Computed values

## rutile GeO2 (space group P42/mnm), Ru on Ge's site, charge 0, spin 1, about D2h symmetry, nucleus: Ge with 6 O at 1.86 to 1.92 Å, 2.91 Å from the atom with the most spin, mean of 2 alike
DD-PBE0 on HSE06 geometries results
⁷³Ge quadrupolar coupling constant: -23.3 MHz
∫(ρ↑ − ρ↓) dV over the atom's Voronoi cell: -0.002 electrons